{"compound": "InNb", "space_group": "I4/mmm", "method": "DFT-r2SCAN", "d_NN(Nb–Nb) [Å]": 2.80, "nearest-neighbour Nb–In distance [Å]": 2.97}